Calculated properties

(101)-oriented alpha-cristobalite SiO2 with 4.9 Q3 Si-OH surface sites per nm², band of the rock of CH3 bonded to C (mixed with the skeletal bend at CH bonded to two C and O; the 5th highest in wavenumber of 5 such; 2 modes per cell) at the reacting site after the step O-H* + Hf(OiPr)4 → O-Hf(OiPr)3* + iPrOH, cell covering 1.6 square nanometres by r²SCAN+rVV10 (remark: such values missed their lab check in r2SCAN+rVV10; the product may have lower forms; less sure, as it couples to atoms that were held) => harmonic vibrational frequency (intensity-weighted average) 415 cm⁻¹, harmonic wavenumber with deuterium substituted for hydrogen 352 cm⁻¹
clean, 2×1-reconstructed (001) face of silicon, band of the rock of GeH2 bonded to two Ge (mixed with the rock of GeH2 bonded to Ge; one mode per cell) at the reacting site after the step Ge2H6(g) → Ge2H5* + H* (at neighbouring atoms of two dimers in one row (bare Si and bare Ge)), cell covering 2.4 square nanometres by GGA-PBEsol (remark: the product may have lower forms; less sure, as it couples to atoms that were held) => harmonic frequency 315 cm⁻¹
α-quartz GeO2 (space group P3121), Hf on Ge's site next to P on Ge's site, charge +1, C1 symmetry, local vibrational mode: the 8th highest of 9, in a phonon gap by r²SCAN (remark: its lab check passed, but had no case like this) => harmonic vibrational frequency 400 cm⁻¹
hydroxylated α-Al2O3(0001), with 15.3 bridging OH per nm², band of the Al-O stretch of OH bonded to two Al (3 modes per cell) at the reacting site after the step O-H* + HfCl4 → O-HfCl3* + HCl, 1.4 nm² cell by r²SCAN+rVV10 (remark: such values missed their lab check in r2SCAN+rVV10; the product may have lower forms; less sure, as it couples to atoms that were held) => harmonic vibrational frequency (intensity-weighted average) 699 cm⁻¹
β-Si3N4(0001) with 6.0 NH2/nm² and 6.0 NH/nm², band of the symmetric N-H stretch of weakly hydrogen-bonded NH2 bonded to Si (5 modes per cell) at the reacting site before the step N-MoF5* + N2H4 → N-MoF4(NHNH2)* + HF (earlier: MoF6 binds at N-H and loses F as HF; one surface proton had also moved), cell covering 1.5 square nanometres by GGA-PBEsol (remark: such values missed their lab check in r2SCAN+rVV10) => harmonic vibrational frequency (intensity-weighted average) 3407 cm⁻¹
H-terminated Ge(111) (one H per surface Ge atom), band of the Ge-H stretch of GeH bonded to three Ge (4 modes per cell) at the reacting site after the step Ge-H* + MoO2Cl2 → Ge-MoO2Cl* + HCl, cell covering 1.2 square nanometres by r²SCAN+rVV10 (remark: the product may have lower forms) => harmonic vibrational frequency (intensity-weighted average) 2070 cm⁻¹, anharmonic wavenumber estimated from a Morse potential 1991 cm⁻¹, harmonic wavenumber with deuterium substituted for hydrogen 1473 cm⁻¹
clean monoclinic HfO2(-111) surface, band of the Hf-F stretch of F bonded to Hf and Mo (mixed with the Mo-F stretch of F bonded to Hf and Mo; the 2nd highest in wavenumber of 3 such; one mode per cell) at the reacting site after the step MoF6 → MoF5* + F*, cell covering 1.3 square nanometres by rev-vdW-DF2 (remark: such values missed their lab check in r2SCAN+rVV10; other bonds also changed, which the equation doesn't show; the product may have lower forms) => harmonic frequency 446 cm⁻¹
hexagonal La2O3, pair made of H in an interstitial position and an O interstitial (H_i–O_i), charge +1, at a 6-fold site of O, C1 symmetry, local vibrational mode: the highest of 4, mainly a stretch of O-H by r²SCAN => harmonic vibrational frequency 3519 cm⁻¹, ω_harm (defect H → D) 2566 cm⁻¹, ¹⁸O-labelled mode wavenumber in the harmonic approximation (label replacing one ¹⁶O at 0.97 Å from the H of the defect) 3507 cm⁻¹
bare Mo(110), band of the in-plane vibration of H bonded to three Mo (mixed with the up-and-down vibration of H bonded to three Mo; the lower in wavenumber of 2 such; one mode per cell) at the reacting site before the step NMe2* + H* → HNMe2 (earlier: HNMe2 dissociates at a bond to H), 1.1 nm² cell by GGA-PBEsol (remark: such values missed their lab check in r2SCAN+rVV10) => harmonic frequency 788 cm⁻¹
C (space group Fd-3m), Ge on C's site next to interstitial C, charge -2, Cs symmetry, local vibrational mode: the highest of 5 found about its light atoms, mainly a stretch of C-C by r²SCAN (remark: the defect has a further local mode, which wasn't calculated) => harmonic vibrational frequency 1865 cm⁻¹, harmonic vibrational wavenumber after ¹²C → ¹³C isotopic substitution of the defect's C 1824 cm⁻¹, ω_harm (¹²C → ¹³C at one C 1.33 Å from defect C) 1841 cm⁻¹
AlN, pair made of a N interstitial and a N interstitial (N_i–N_i), charge +2, Cs symmetry, local vibrational mode: the highest of 4, shared by the defect's N and N by RPBE at r²SCAN's lattice => harmonic vibrational frequency 1400 cm⁻¹
Ru(0001) with a (2×2) O adlayer at quarter-monolayer coverage in hcp hollows, band of the C-C stretch of CH bonded to two C and Pt (mixed with the bend of CH bonded to two C and Pt; C-C stretch of CH3 bonded to C; the 3rd highest in wavenumber of 3 such; one mode per cell) at the reacting site after the step Pt(MeCp)Me3 → Pt(MeCp)Me2* + Me*, cell covering 1.0 square nanometres by rev-vdW-DF2 (remark: such values missed their lab check in r2SCAN+rVV10; the product may have lower forms) => harmonic frequency 1226 cm⁻¹